| formula | system | theory | remark | log10 of the rate constant of crossing the barrier in s⁻¹ (from the adsorbed state, 300 °C) | log10 of the rate constant of crossing the barrier in s⁻¹ (from the adsorbed state, 400 °C) |
|---|---|---|---|---|---|
| α-cristobalite SiO2(101) with 4.9 single silanols per nm² | reaction OH* + NH3 → NH2* + H2O (surface group's replacement), 1.63 nm² cell | transition-state theory on rev-vdW-DF2//r2SCAN+rVV10 | not checked against measurements; a higher saddle may lie on the way | -3.1 | -1.0 |